Simulation summary

SrPbZn₂O₂S₂ (P3m1, no. 156), -2.4% uniaxial strain along [11-20] by r2SCAN+rVV10 -> median photon energy of the optical transitions 6.261 eV, energy difference ΔE with respect to the unstrained lattice 3.055 meV atom⁻¹, stress along the uniaxial loading direction (positive for tension) -2.076 GPa
Zn₅HgSe₃Te₃ (P3m1, no. 156) by r²SCAN -> median photon energy of the optical transitions 4.849 eV
LiAg₂Cl₃ (Cmcm, no. 63) by DD-RSH-CAM -> median photon energy of the optical transitions 11.56 eV
CdAs₂ (I4₁22, no. 98), +2% biaxial strain in the (110) plane by r²SCAN -> median photon energy of the optical transitions 3.225 eV, energy difference ΔE with respect to the unstrained lattice 5.949 meV atom⁻¹, mean in-plane stress (negative in compression) 1.945 GPa
In4Al2Sb3As3 (P-4m2), +2.4% biaxial strain in the (001) plane by r²SCAN -> median photon energy of the optical transitions 3.521 eV, energy difference ΔE with respect to the unstrained lattice 8.061 meV atom⁻¹, mean in-plane stress (negative in compression) 1.769 GPa
SnAlF₅ (Immm, no. 71) by GGA-PBEsol -> median photon energy of the optical transitions 7.833 eV
4H-SnS₂ (P6₃mc, no. 186), +2% uniaxial strain along [11-20] by DFT-LDA -> median photon energy of the optical transitions 5.021 eV
In₄AlP₄Sb (Imm2, no. 44), at 1 GPa by MGGAC -> median photon energy of the optical transitions 4.873 eV
Sr₂OTe (P4/nmm, no. 129) by G0W0+BSE -> median photon energy of the optical transitions 5.713 eV
MgSiO3 post-perovskite (Cmcm), -3% biaxial strain in the (001) plane, other dimensions held by GGA-PBEsol -> median photon energy of the optical transitions 13.63 eV, energy difference ΔE with respect to the unstrained lattice 28.25 meV atom⁻¹, mean in-plane stress (negative in compression) -19.22 GPa
Ca₅Bi₂O₂ (P4/mmm, no. 123) by r²SCAN -> median photon energy of the optical transitions 4.116 eV
AuBSe₂ (I4̄2d, no. 122) by GGA-PBEsol -> median photon energy of the optical transitions 3.501 eV